First-principles data

MoPt2 (space group Immm), under biaxial strain of -2% in the (010) plane by MS-PBEl → electronic density of states near the Fermi level (within about 0.2 eV) 0.564 states/eV per atom, average Fermi velocity 5.793 10⁵ m/s, strain energy per atom 19.30 meV per atom, average in-plane stress (tensile positive) -10.71 GPa
Ba2PtCuSb2 (space group P-6m2), +1.5% biaxial strain in the (0001) plane by LDA → electronic density of states near the Fermi level (within about 0.2 eV) 0.510 states/eV per atom
ordered V3Ge0.5Si0.5 (space group Pm-3), at p = 6 GPa by GGA-PBEsol → electronic density of states near the Fermi level (within about 0.2 eV) 1.459 states/eV per atom
ZrTa2Fe3 (space group P4/mmm) by OFR2 → electronic density of states near the Fermi level (within about 0.2 eV) 0.672 states/eV per atom, spin polarisation near the Fermi level 60.26 %, highest spin moment of any atom 1.082 Bohr magnetons
CoAlF6 (space group R-3) by GGA-PBEsol → electronic density of states near the Fermi level (within about 0.2 eV) 0.863 states/eV per atom, spin polarisation near the Fermi level -100 %, highest spin moment of any atom 3.033 Bohr magnetons
Ir2InB (space group Cmcm) by r²SCAN → electronic density of states near the Fermi level (within about 0.2 eV) 0.280 states/eV per atom
NbAg2 (space group Immm) by HSE → electronic density of states near the Fermi level (within about 0.2 eV) 0.263 states/eV per atom, average Fermi velocity 7.820 10⁵ m/s
InSc2Ni (space group P4/mmm) by WC → electronic density of states near the Fermi level (within about 0.2 eV) 0.613 states/eV per atom, average Fermi velocity 4.341 10⁵ m/s
Au3CuInBi (space group P3m1) by TM → electronic density of states near the Fermi level (within about 0.2 eV) 0.389 states/eV per atom
BaNiPb2 (space group Cmcm), uniaxial strain ∥ [100]: -1% by HSE03 → electronic density of states near the Fermi level (within about 0.2 eV) 0.545 states/eV per atom, strain energy per atom 0.435 meV per atom, σ_uniaxial (tensile > 0) -0.547 GPa
Rh3CuAl4 (space group Pmmm) by GGA-PBEsol → electronic density of states near the Fermi level (within about 0.2 eV) 0.390 states/eV per atom
L10 titanium aluminide, uniaxial strain ∥ [001]: -1% by LDA (VWN) → electronic density of states near the Fermi level (within about 0.2 eV) 0.933 states/eV per atom, average Fermi velocity 3.587 10⁵ m/s